{"compound": "AgBO2", "space_group": "Cc", "method": "a fit to the RPA's screening (on r2SCAN's bands)", "range-separation parameter of the model dielectric function [Å⁻¹]": 1.33}
{"compound": "NaAlS2", "space_group": "I-42d", "method": "a fit to the RPA's screening (on r2SCAN's bands)", "range-separation parameter of the model dielectric function [Å⁻¹]": 1.18}
{"compound": "MgMoN2", "space_group": "P63/mmc", "method": "a fit to the RPA's screening (on r2SCAN's bands)", "range-separation parameter of the model dielectric function [Å⁻¹]": 1.50}
{"compound": "HgRbI3", "space_group": "P4/mmm", "method": "a fit to the RPA's screening (on r2SCAN's bands)", "range-separation parameter of the model dielectric function [Å⁻¹]": 1.13}
{"compound": "Zn5O4F2", "space_group": "Cm", "method": "a fit to the RPA's screening (on r2SCAN's bands)", "range-separation parameter of the model dielectric function [Å⁻¹]": 1.34}
{"compound": "SnGaInZnAs2P2", "space_group": "P-421m", "method": "a fit to the RPA's screening (on r2SCAN's bands)", "range-separation parameter of the model dielectric function [Å⁻¹]": 1.20}
{"compound": "BeB2ON2", "space_group": "Cmc21", "method": "a fit to the RPA's screening (on r2SCAN's bands)", "range-separation parameter of the model dielectric function [Å⁻¹]": 1.60}
{"compound": "Bi3SrBaK3S8", "space_group": "R-3m", "method": "a fit to the RPA's screening (on r2SCAN's bands)", "range-separation parameter of the model dielectric function [Å⁻¹]": 1.20}
{"compound": "LiBe2GaSe4", "space_group": "I-4", "method": "a fit to the RPA's screening (on r2SCAN's bands)", "range-separation parameter of the model dielectric function [Å⁻¹]": 1.22}
{"compound": "AlBiO3", "space_group": "Pcca", "method": "a fit to the RPA's screening (on r2SCAN's bands)", "range-separation parameter of the model dielectric function [Å⁻¹]": 1.33}
{"compound": "CdHgSi2As4", "space_group": "I-4", "method": "a fit to the RPA's screening (on r2SCAN's bands)", "range-separation parameter of the model dielectric function [Å⁻¹]": 1.20}
{"compound": "HgAg2GeS4", "space_group": "Pc", "method": "a fit to the RPA's screening (on r2SCAN's bands)", "range-separation parameter of the model dielectric function [Å⁻¹]": 1.24}
{"compound": "Hf4Lu2BaS12", "space_group": "C2/m", "method": "a fit to the RPA's screening (on r2SCAN's bands)", "range-separation parameter of the model dielectric function [Å⁻¹]": 1.26}
{"compound": "CdZn3Te4", "space_group": "I-42m", "method": "a fit to the RPA's screening (on r2SCAN's bands)", "range-separation parameter of the model dielectric function [Å⁻¹]": 1.16}
{"compound": "In4Sc6CuAg4Li5O20", "space_group": "C2/m", "method": "a fit to the RPA's screening (on r2SCAN's bands)", "range-separation parameter of the model dielectric function [Å⁻¹]": 1.39}
{"compound": "Ta2Sr2Rb3Cs2O8F3", "space_group": "C2", "method": "a fit to the RPA's screening (on r2SCAN's bands)", "range-separation parameter of the model dielectric function [Å⁻¹]": 1.27}
{"compound": "NiAs-type MgTe", "space_group": "P63/mmc", "method": "a fit to the RPA's screening (on r2SCAN's bands)", "range-separation parameter of the model dielectric function [Å⁻¹]": 1.18}
{"compound": "Cd2Li4P2Se", "space_group": "P-3m1", "method": "a fit to the RPA's screening (on r2SCAN's bands)", "range-separation parameter of the model dielectric function [Å⁻¹]": 1.17}
{"compound": "ordered Ga0.5Al0.5Sb", "space_group": "I-42d", "method": "a fit to the RPA's screening (on r2SCAN's bands)", "range-separation parameter of the model dielectric function [Å⁻¹]": 1.13}
{"compound": "SnRb2Si3O9", "space_group": "P63/m", "method": "a fit to the RPA's screening (on r2SCAN's bands)", "range-separation parameter of the model dielectric function [Å⁻¹]": 1.39}
{"compound": "ordered AlSb0.5As0.5", "space_group": "R3m", "method": "a fit to the RPA's screening (on r2SCAN's bands)", "range-separation parameter of the model dielectric function [Å⁻¹]": 1.15}
{"compound": "HfY2S5", "space_group": "Pnma", "method": "a fit to the RPA's screening (on r2SCAN's bands)", "range-separation parameter of the model dielectric function [Å⁻¹]": 1.34}
{"compound": "Cu2Hg2CdBe3Al2Te10", "space_group": "C2", "method": "a fit to the RPA's screening (on r2SCAN's bands)", "range-separation parameter of the model dielectric function [Å⁻¹]": 1.17}
{"compound": "Ag3InF6", "space_group": "P-31c", "method": "a fit to the RPA's screening (on r2SCAN's bands)", "range-separation parameter of the model dielectric function [Å⁻¹]": 1.40}
{"compound": "Ca3GeO5", "space_group": "P4/ncc", "method": "a fit to the RPA's screening (on r2SCAN's bands)", "range-separation parameter of the model dielectric function [Å⁻¹]": 1.38}
{"compound": "CsTeO2F", "space_group": "P21/c", "method": "a fit to the RPA's screening (on r2SCAN's bands)", "range-separation parameter of the model dielectric function [Å⁻¹]": 1.27}
{"compound": "AgTeO3", "space_group": "R-3", "method": "a fit to the RPA's screening (on r2SCAN's bands)", "range-separation parameter of the model dielectric function [Å⁻¹]": 1.40}
{"compound": "ZnHgSi2As4", "space_group": "I-4", "method": "a fit to the RPA's screening (on r2SCAN's bands)", "range-separation parameter of the model dielectric function [Å⁻¹]": 1.21}
{"compound": "Tm7P3S6", "space_group": "P-31m", "method": "a fit to the RPA's screening (on r2SCAN's bands)", "range-separation parameter of the model dielectric function [Å⁻¹]": 1.26}
{"compound": "GeSi", "space_group": "R-3m", "method": "a fit to the RPA's screening (on r2SCAN's bands)", "range-separation parameter of the model dielectric function [Å⁻¹]": 1.21}
{"compound": "ZrMg3Ca6Li2S12", "space_group": "C2/m", "method": "a fit to the RPA's screening (on r2SCAN's bands)", "range-separation parameter of the model dielectric function [Å⁻¹]": 1.28}
{"compound": "Ga8CuLi7Te16", "space_group": "P-4", "method": "a fit to the RPA's screening (on r2SCAN's bands)", "range-separation parameter of the model dielectric function [Å⁻¹]": 1.11}